First-principles data

formula & symmetry & theory & remark & compression modulus [GPa] \\
\hline
Si5CGe4 & R3m & SevenNet-l3i5 (machine-learned potential) & - & 82 \\
monoclinic TiGeP2O & Cc & PBEsol & doubtful: this method may have relaxed the cell to another structure than the given one & 17 \\
AgMg$_{2}$AlS$_{4}$ & I$\bar{4}$2m & PBEsol & - & 65 \\
Pb$_{2}$Cd$_{2}$S$_{3}$Te & Pm & PBEsol & - & 35 \\
NaO$_{3}$At & R3c & PET-MAD-S 1.6 (machine-learned potential) & - & 46 \\
Rh$_{2}$Zn$_{4}$GeSi & P$\bar{6}$m2 & PBEsol & - & 147 \\
ordered Mg$_{0.5}$Zn$_{0.5}$Lu & P4/mmm & vdW-DF2 & - & 49 \\
Nb3Mo2WB6 & C2 & PBEsol & - & 307 \\
CsGeSbI$_{6}$ & P312 & SevenNet-0 (machine-learned potential) & - & 7 \\
CrMoSi$_{4}$C$_{6}$ & P3m1 & PBEsol & - & 215 \\
ordered Sc$_{0.875}$In$_{0.125}$N & Cmmm & PBEsol & - & 209 \\
Mg2CdHgZnTe5 & Cm & SevenNet-l3i5 (machine-learned potential) & - & 35 \\